Simulation summary

At the r2SCAN+rVV10 level, the Li-Mn-Bi compound LiMnBi in P4/nmm, tetragonal shows a total magnetic moment per atom of 0.00 Bohr magnetons per atom.
According to rev-vdW-DF2, indium gallium sulfide (InGaS2) in P-6m2, hexagonal has a total magnetic moment per atom of 0.00 Bohr magnetons per atom.
According to DFT (r2SCAN), cobalt(II,III) oxide (Co3O4) in Pmma, orthorhombic has a total magnetic moment per atom of 0.00 Bohr magnetons per atom.
At the hybrid DFT (HSE06) level, HfBrCl in C2/m shows a calculated VBM–CBM gap of 1.14 eV.
At the DFT (r2SCAN) level, barium lead titanium oxide (BaPbTi2O6) in I4mm, tetragonal shows a ρ_calc of 6.83 g cm⁻³, an energy relative to competing phases of 5 meV per atom and a cohesive energy per atom of 6.10 eV/atom.
According to r2SCAN+U+rVV10, cesium iron oxide (CsFeO2) in I-42d, tetragonal has a formation energy per atom of -1.79 eV/atom.
At the r2SCAN+rVV10 level, AlSbI6 in C2/m, monoclinic shows an energy change ΔE on giving off solid I of 0.48 eV/atom and a first-step mass loss due to I release of 41.8 %.
At the DFT (PBE) level, the K-Ce-Hg compound KCeHg4 in F-43m, cubic shows a maximum local magnetic moment of 1.26 μB, a volume magnetization μ0M of 0.00 T, a magnitude of the spin polarisation of the Fermi-level density of states of 0.0 % and a min(E_non-FM) − EFM of -35 meV per magnetic atom.
According to r2SCAN+U, Sr4Mn2Mo2O11 in P1 has a maximum local magnetic moment of 3.18 μB, a volume magnetization μ0M of 0.00 T and a min(E_non-FM) − EFM of -66 meV per magnetic atom.
According to DFT (PBE), BaNd2PtO5 in P4/mbm has a formation energy per atom of -2.57 eV/atom.
According to DFT (PBE), cubic perovskite rubidium zinc fluoride in Pm-3m, cubic has a formation energy per atom of -2.52 eV/atom.
According to r2SCAN+rVV10, LiWBr5 in C2/m has a formation energy per atom of -0.85 eV/atom.